Calculated properties

When Fe2Ba2As2N [C2/m, no. 12] is calculated with DFT-r2SCAN, the m*_DOS (electrons) is 1.5 m₀, the conduction band effective density of states N_c at 300 K is 4.8e+19 per cm³, the gap to the next-higher conduction band in the same spin channel is 0.22 eV, the m_h* is 3.3 m₀, the density-of-states mass m_d* for holes is 7.3 m₀ and the hole effective density of states (Nv) at 300 K is 5e+20 per cm³.